[r2SCAN+rVV10] monoclinic Rb2MgPu2S6 (C2/m): electron density-of-states effective mass = 15 m₀, effective density of states in the conduction band at 300 K = 1.4e+21 cm⁻³, energy distance to the next-lowest conduction band with the same spin orientation = 0.00 eV, opposite-spin CB edge relative to the overall CB minimum = 1.24 eV, mh = 3.3 m₀, mh* (DOS) = 2.4 m₀
[r2SCAN+rVV10] monoclinic KTlSiS3 (C2/m): per-atom electron population of the occupied K(3p) states = 6.0, VBM-referenced center of mass of the occupied K 3p partial DOS = -13.21 eV, per-atom electron population of the occupied Tl(6s) states = 1.9, VBM-referenced center of mass of the occupied Tl 6s partial DOS = -3.79 eV, per-atom electron population of the occupied Tl(6p) states = 0.9, per-atom electron population of the occupied Si(3p) states = 2.2
[r2SCAN meta-GGA] monoclinic La4CoIn (C2/m): interband ε2 at 3 eV = 12, interband ε2 at 5 eV = 6.7
[r2SCAN shifted to the HSE06 gap] rhombohedral In6ReO12 (R-3): refractive index at 589 nm (E ⊥ c) = 2.22, refractive index nc at 589 nm = 2.02